First-principles data

bilayer of α-In2Se3-type Ga2S3 (fourfold side down) on α-In2Se3-type Ga2S3 (fourfold side up) in AcBbA BaAcB stacking, anion positions in capital letters, lowest atomic plane first | rev-vdW-DF2 with spin-orbit coupling (remark: not checked against measurements) | valence band maximum at 0.31 of the way from Γ to M relative to the upper vacuum level -6.957 eV | VBM weight on layer 1 from the bottom 50 % | VBM weight on layer 2 from the bottom 50 % | conduction band edge at Γ with respect to the vacuum level above the slab -5.448 eV | CBM weight on layer 1 from the bottom 50 % | CBM weight on layer 2 from the bottom 50 %
Ru on Ti's site in amorphous Ti42C17N41, mean over sites | RPBE on r2SCAN geometries (remark: not checked against measurements; a learned potential made the glass) | E_sub with μ_Ru and μ_Ti set to the bulk elements 3.52 eV
HF2⁻ attack on a GeCl3-OGeH3 cluster representing GeO2 with Ge–O bond rupture in aqueous medium, extra explicit waters: 3, etchant: 1 M, mechanism: associative | ωB97M-V/C-PCM//B3LYP-D4 (remark: this method missed its lab check) | ΔG of the reactant complex vs. separated reactants (25 °C) 42.9 kJ mol⁻¹ | relative free energy ΔG of the adduct IM1 at 25 °C (separated reactants taken as zero) -8.1 kJ mol⁻¹ | Gibbs free energy ΔG at 25 °C of the second transition state, in which the Ge–O bond forms and hydrogen is transferred, referenced to infinitely separated reactants 8.9 kJ mol⁻¹ | free energy of intermediate 2 (an adduct) with respect to the isolated reactants at 25 °C -20.1 kJ mol⁻¹ | TS3 Gibbs energy vs. free reactants (2 H transfers, 25 °C) -5.5 kJ mol⁻¹ | free energy of adduct intermediate IM3 with respect to the isolated reactants at 25 °C -17.3 kJ mol⁻¹
the first transition state in the aqueous cleavage of the Si-O bond of Si(CH3)2F-OSiH3 (a cluster model of a low-k organosilicate) by OH⁻, 3 further explicit waters, etchant at 1 mol/L, associative path; at this point: Si-O forms | B3LYP-D4/C-PCM | d(Si–O) for the bond to the leaving group 1.643 angstrom | magnitude of the imaginary wavenumber 34 1/cm | length of the partially formed Si-O bond 2.911 angstrom | angle between the forming bond and the leaving-group bond 77 degrees
TiC (space group Fm-3m), interstitial Cu | PBEsol on r2SCAN geometries (remark: not checked against measurements; it pushes an atom of C off its site) | solution energy of Cu relative to bulk Cu 5.37 eV
Mo(110)-(2×1) with 0.5 ML of O in threefold hollow sites, surface Mo atom (bonded to 2 O and 10 Mo, and to C of the adsorbate; 1.2 Å below the adsorbate-free surface's top heavy atom; one of 2 alike) beside reacted Mo(CO)6 (split into C5MoO5 (on Mo and O) and CO (on Mo)), surface coverage 0.89 nm⁻² | r2SCAN on r2SCAN+rVV10 geometries (remark: other products may be lower) | ground-state q_Bader(Mo) 0.70 e | Bader charge of Mo with the core hole (hole charge included) 0.23 e
Co3 cluster on Ru(0001), lowest total energy among the structures sampled, no cluster-surface reaction | RPBE (remark: the same calculation in r2SCAN+rVV10 missed its lab check) | Eb/n relative to isolated adatoms (positive = attractive) 0.25 eV | ΔE for detaching one adatom to infinite separation on the surface 0.63 eV | energy per atom relative to the bulk metal 0.56 eV | per-atom atomisation energy of the adsorbed cluster into gas-phase atoms, leaving the clean slab 3.79 eV
SiH3 adsorbed on the O-precovered (7.3 nm⁻²), Si-terminated (112) surface of tetragonal MoSi2, slab cell with a surface area of 1.24 nm² | r2SCAN+rVV10//rev-vdW-DF2 (remark: the same calculation in rev-vdW-DF2 missed its lab check on clean surfaces; the surface itself rearranges; the layer rearranges into a lower form than its reference; the layer has a lower arrangement that the search missed; may include a further rebuilding of the surface) | formation energy referenced to gas-phase SiH4 and H2 -1.03 eV | shift in adsorption energy vs. the clean surface (positive if weaker) -0.18 eV
amorphous ternary oxide containing indium and zinc in a mole ratio of 1 to 3, Zn atom (neighbours O at 1.89, 1.92, 2.05 and 2.32 Å; nearest metal Zn at 2.83 Å; 2.7 Å from the defect) at an O vacancy (charge +2; the missing O was bonded to 1 In and 3 Zn; nearest metals Zn at 1.9 Å, In at 2.6 Å, Zn at 2.7 Å, Zn at 2.7 Å and Zn at 3.1 Å) | HSE06 ΔSCF on r2SCAN geometries (remark: not checked against measurements; a learned potential made the glass; without the cell's charged background, about 0.2 eV higher per unit of positive charge) | Zn 2p binding energy relative to the average for zinc in the defect-free film 0.03 eV
tetragonal (P42/nmc) ZrO2 with Sc on 6.25% of the cation sites and compensating vacancies on 1.56% of the O sites, stress-free, one quasi-random Zr30Sc2O63 cell | r²SCAN (remark: the same calculation in r2SCAN+rVV10 missed its lab check) | direction-averaged clamped-strain static permittivity 51.1 | smallest principal static relative permittivity, strain-clamped 19.3 | intermediate principal static dielectric constant at constant strain 65.0 | greatest principal value of the static relative permittivity tensor at zero strain change 69.0
B2 Ca1 Rh3 (space group P6/mmm, hexagonal), r2SCAN-optimized geometry | LAK + Boltzmann transport with a constant mean free path (remark: not checked against measurements) | [ρ(B) − ρ(0)]/ρ(0) (orbital, B ⊥ J, mean of three axes, Bλ = 100 T nm) 1.7 % | [ρ(B) − ρ(0)]/ρ(0) (orbital, B ⊥ J, mean of three axes, Bλ = 1000 T nm) 47 % | orbital magnetoresistance with field parallel to current (average of three axes, B times mean free path = 100 T nm) 0.33 % | orbital magnetoresistance with field parallel to current (average of three axes, B times mean free path = 1000 T nm) 8.9 %
H interstitial in 5:1:6 (In:Ga:Zn) amorphous In-Ga-Zn oxide, average of 4 sites, each coordinated by 2 Zn | HSE06 (remark: a learned potential made the glass; probably too shallow; leaves out levels buried in the valence band) | EKS(H, occupied) − EC at charge state -1 -1.68 eV
polar orthorhombic (Pca21) ZrO2 with La on 3.12% of the cation sites, Y on 3.12% of the cation sites and compensating vacancies on 1.56% of the O sites, stress-free, one quasi-random Zr30LaYO63 cell, uniform polarization reversal with the polar and spacer layers swapping roles | LDA (remark: not checked against measurements) | ferroelectric switching energy barrier 35.1 meV per formula unit | total energy change on polarization reversal with the dopant configuration frozen 19.9 meV per formula unit | spontaneous polarization Ps (half the switched charge along c) 49.9 μC cm⁻²
oxidation of the Si-Si bond in the silicon cluster model Si(OH)3-SiH3 by aqueous H2O2/HF, stepwise oxidation mechanism, with 3 additional explicit waters, etchant as a preformed complex at 1 M | LC-ωPBE-D3(BJ)/SMD//B3LYP-D4 (remark: this method missed its lab check) | ΔG of the reactant complex vs. separated reactants (25 °C) 16.6 kJ mol⁻¹ | ΔG‡(TS1) vs. separated reactants (Si–O formation + H transfer, 25 °C) 68.9 kJ mol⁻¹ | Gibbs free energy change for forming the intermediate adduct from the separated reactants at 25 °C 69.2 kJ mol⁻¹ | G(TS2) − G(separated reactants) at 25 °C (TS2: Si–O formation, Si–Si and O–O cleavage, 2 H transfers) 118.4 kJ mol⁻¹ | ΔGPC relative to isolated reactants (T = 25 °C) -529.4 kJ mol⁻¹
Σ61 (650)[001] symmetric tilt grain boundary in fcc Al | r2SCAN + Landauer transport (remark: this method missed its lab check) | specific resistance 0.259 fΩ m² | R̄ 26.2 % | Landauer–Büttiker conductance per unit area 1.010 ×10¹⁵ S/m²
Ge–Ge bond scission by OH⁻ in water for the germanium model cluster Ge(GeH3)(OH)2–GeH3, extra explicit waters: 3, etchant: 1 M, mechanism: associative | PBE0-D3(BJ)/SMD//B3LYP-D4 (remark: this method missed its lab check; the change with temperature is unreliable; ωB97M-V's barriers for Ge and SiGe are far above those from measured etch rates) | base-10 logarithm of the per-bond Eyring rate in s⁻¹ at 80 °C and an etchant concentration of 1 mol L⁻¹ 0.5
amorphous ternary oxide containing indium and gallium in a mole ratio of 1 to 1, O atom (bonded to 2 In and 1 Ga; 3.21 Å from the defect) at an O vacancy (charge +2; the missing O was bonded to 2 In and 1 Ga; nearest metals Ga at 2.5 Å, In at 2.5 Å, In at 2.6 Å, Ga at 2.7 Å and In at 3.4 Å) | r²SCAN (remark: such values missed their lab check; a learned potential made the glass) | electric quadrupole coupling constant C_Q of the O-17 nucleus 6.03 MHz | EFG tensor asymmetry 0.47
Si2H6(ads) → SiH3SiH2(ads) + H(ads) on TiSi2(111) (C54 phase, Si termination, Br precoverage 8.8 nm⁻²), slab cell with a surface area of 1.36 nm² | r2SCAN+rVV10//rev-vdW-DF2 (remark: the same calculation in rev-vdW-DF2 missed its lab check on clean surfaces' barriers; the layer has a lower arrangement that the search missed; the surface itself rearranges; the search may have missed a lower arrangement of the layer; may include a further rebuilding of the surface; the layer is metastable) | apparent activation energy relative to the gas-phase reactant 1.35 eV
wurtzite GaN with Ca on 25% of the cation sites and Hf on 25% of the cation sites, stress-free, one quasi-random Ga24Ca12Hf12N48 cell | LDA (remark: not checked against measurements) | electromechanical coupling factor kt² 18.4 %
wurtzite-type Zn0.67Mg0.33O substituted with sodium on 4.17% of the cation sites and compensating oxygen vacancies on 2.08% of the oxygen sites, unstressed, one Zn30Mg16Na2O47 SQS, +P to −P along the lowest unconstrained path located, 48 f.u. switched | PBEsol (remark: not checked against measurements; its saddle is one of uniform reversal) | ferroelectric switching energy barrier 46.5 meV per formula unit
a free-standing (001) film of 8 cation layers cut from antipolar orthorhombic (Pbca) ZrO2, indexed on a 10.1 × 5.3 × 5.1 Å cell, bare | one-shot HSE06 on r2SCAN+rVV10 orbitals and geometries (remark: this method missed its lab check; the k-mesh can miss a band edge) | average bulk-referenced IP of the two surfaces 7.96 eV
two-atom system of uncharged Na and Ca in free space, lowest electronic state found, positive when Ca carries the partial positive charge | scalar-relativistic r2SCAN | dipole at 2.6 Å internuclear separation -0.62 D | dipole at 2.8 Å internuclear separation -0.89 D | dipole at 3 Å internuclear separation -1.02 D | dipole at 3.25 Å internuclear separation -1.10 D
gas-phase dissociation TeMe2 → TeMe + CH3 | ωB97M-V//ωB97X-D3(BJ) (remark: not checked against measurements) | bond dissociation energy D_0 2.19 eV
gas-phase electron-impact dissociative ionization AlH2(NH2) + e⁻ → NH2⁺ + AlH2 + 2e⁻ | CCSD(T)//ωB97X-D3(BJ) (remark: not checked against measurements) | thermochemical threshold at 0 K 15.80 eV
AlHI(a) → AlH(a) + I(a) on IrAl(110)-Al/Ir | r2SCAN+rVV10//rev-vdW-DF2 (remark: the same calculation in rev-vdW-DF2 missed its lab check; a bond is so stretched that an adsorbate may be little more than its pieces; the barrier may be far too high, as the path may not begin at the reactant's lowest pose; DFT didn't follow the whole path; the saddle is mainly another motion than the bond's breaking) | activation barrier relative to the adsorbed reactant 0.91 eV
amorphous InGaZnO4 quenched at 270 K/ps, Ga atom (bonded to 4 O at 1.81 to 1.90 Å), quenched structure 8, no defects | r²SCAN (remark: such values missed their lab check; a learned potential made the glass) | ⁷¹Ga quadrupolar coupling constant C_Q -12.1 MHz | EFG tensor asymmetry 0.81
a-Si3N4 with 4.3 NH2/nm² and 4.3 NH/nm², Mo(CO)6 adsorbed on a full inhibitor layer of CF3COOH (bound by CF3COOH + NH2* → C2O2F3* + NH3; 3.4 per nm²), in-plane cell area 1.16 nm² | optB88-vdW//r2SCAN+rVV10 (remark: not checked against measurements; one patch of a glass that a learned potential made; the slab has a lower form) | molecular adsorption energy (negative if bound) -0.79 eV
the aqueous half-reaction [RuF3(OH)(H2O)2] + e⁻ ⇌ [RuF3(OH)(H2O)2]⁻ | PBE0-D3(BJ)/SMD//B3LYP-D4 with no outer waters and a literature proton hydration energy (remark: the same calculation in ωB97M-V/SMD missed its lab check; the method's mean absolute error on like measurements is 0.38 V) | standard redox potential (vs. SHE) 0.16 V
gas-phase dissociative electron attachment e⁻ + C2HF3 → CF2=CH + F⁻, parent molecule: trifluoroethylene | B2GP-PLYP-D3(BJ)//ωB97X-D3(BJ) (remark: not checked against measurements) | thermochemical threshold at 0 K 1.72 eV
zinc-blende ZnSe (space group F-43m), B on Zn's site, charge +1, no free-carrier scattering | r2SCAN + T-matrix and Boltzmann transport (remark: this method missed its lab check on dopants that give free carriers; the defect's scattering is probably a little low) | defect density required to reduce the lattice thermal conductivity by 10% at 300 K 3.4e+19 cm⁻³ | defect density required to reduce the lattice thermal conductivity by 50% at 300 K 6.5e+20 cm⁻³
aqueous conversion of [ZrCl(H2O)7]³⁺ (dodecahedral, singlet) to [ZrCl(H2O)6]³⁺ (capped trigonal prismatic, singlet), reaction balanced with liquid water | LC-ωPBE-D3(BJ)/SMD//B3LYP-D4 with no outer waters (remark: not checked against measurements) | standard Gibbs free energy change at 25 °C 8.2 kJ mol⁻¹
wurtzite AlN co-doped with Ca (25% of cation sites) and Ta (12.5% of cation sites), zero pressure, one Al30Ca12Ta6N48 SQS | r2SCAN+rVV10 (remark: not checked against measurements) | cell length a 3.316 angstrom | c-axis lattice constant 5.171 angstrom